DFT results

VMoO5 [P4/n], -1.2% biaxial strain in the (001) plane | r2SCAN | magnetic moment 0.14 μB per atom
Ru2Br3I3 [Amm2, orthorhombic], +1.6% (100) biaxial strain, out-of-plane dimension fixed | PBE+D3(BJ) | mean nearest-neighbour distance 2.586 Å | shortest Br–X distance (X in the first shell) 2.538 Å | distance from bromine to the furthest atom in its first coordination sphere 2.548 Å